crystal	system	method	remark	result
amorphous SiO2 surface model (OH coverage = 4.1 nm⁻²)	band of the O-H stretch of OH bonded to Hf (the lower in wavenumber of 2 such; one mode per cell) at the reacting site before the step O-H* + O-Hf(OH)3* → (O)2Hf(OH)2* + H2O (earlier: HfCl4 binds at O-H and loses Cl as HCl, then H2O replaces the grafted group's Cl with OH, releasing HCl (three times)), 1.5 nm² cell	DFT-PBEsol	such values missed their lab check in r2SCAN+rVV10; one small patch, and a learned potential made the glass	ω_harm 3732 cm⁻¹
hydroxylated α-Al2O3(0001) (15.3 bridging OH/nm²)	gain peak (mostly the umbrella of CH3 bonded to Al) in the infrared difference spectrum (after less before, reacting groups only, field normal to the surface, 20 cm-1 line width) of the step O-SiMe3* + AlMe3 → O-AlMe2* + SiMe4 (earlier: SiMe3(NMe2) binds at O-H and loses NMe2 as HNMe2), 1.4 nm² cell	r2SCAN+rVV10	such values missed their lab check in r2SCAN+rVV10; the product may have lower forms	ω_harm 1221 cm⁻¹
hydroxylated (-111) face of monoclinic-phase HfO2 with singly coordinated OH at 2.3 nm⁻² and bridging OH at 2.3 nm⁻²	band of the O-H stretch of hydrogen-bonded OH bonded to two Hf (the highest in wavenumber of 3 such; one mode per cell) at the reacting site after the step O-H* + TaCl5 → O-TaCl4* + HCl, 1.3 nm² cell	rev-vdW-DF2	such values missed their lab check in r2SCAN+rVV10; the product may have lower forms	ω_harm 3264 cm⁻¹
Ge(111) with 100% of its topmost atoms present as Ge–H (one H each)	band of the antisymmetric N-C stretch of CH3 bonded to N (3 modes per cell) at the reacting site after the step Ge-H* + Hf(NMe2)4 → Ge-Hf(NMe2)3* + HNMe2, 1.2 nm² cell	DFT-PBEsol	the product may have lower forms	intensity-weighted ⟨ν̃_harm⟩ 1171 cm⁻¹
Ru(0001) with a (2×2) O adlayer at quarter-monolayer coverage in hcp hollows	band of the antisymmetric deformation of CH3 bonded to N (mixed with the umbrella of CH3 bonded to N; the 3rd highest in wavenumber of 3 such; one mode per cell) at the reacting site after the step SiMe3(NMe2) → SiMe3* + NMe2*, 1.0 nm² cell	rev-vdW-DF2	such values missed their lab check in r2SCAN+rVV10; the product may have lower forms	ω_harm 1297 cm⁻¹
β-Si3N4(0001) with NH2 and NH coverages of 6.0 and 6.0 nm⁻²	band of the antisymmetric Si-N stretch of NH2 bonded to two Si (one mode per cell) at the reacting site before the step N-MoF5* + NH3 → N-MoF4(NH2)* + HF (earlier: MoF6 binds at N-H and loses F as HF; one surface proton had also moved), 1.5 nm² cell	r2SCAN+rVV10	such values missed their lab check in r2SCAN+rVV10; less sure, as it couples to atoms that were held	ω_harm 731 cm⁻¹
bare Rh(111)	band of the bend of CH bonded to two C and Co (mixed with the skeletal bend at CH bonded to two C and Co; the 6th highest in wavenumber of 6 such; 5 modes per cell) at the reacting site after the step CoCp(CO)2 → Co(C5H5)(CO)* + CO*, 1.0 nm² cell	DFT-PBEsol	such values missed their lab check in r2SCAN+rVV10; the product may have lower forms	intensity-weighted ⟨ν̃_harm⟩ 816 cm⁻¹
H-terminated Si(100)-(2×1) (one H per dimer atom)	band of the antisymmetric Mo-N stretch of N bonded to C and Mo (mixed with the C-N stretch of N bonded to C and Mo; rock of CH3 bonded to C; one mode per cell) at the reacting site after the step Si-H* + Mo(NtBu)2(NMe2)2 → Si-Mo(NtBu)2(NMe2)* + HNMe2, 1.2 nm² cell	r2SCAN+rVV10	the product may have lower forms	ω_harm 1134 cm⁻¹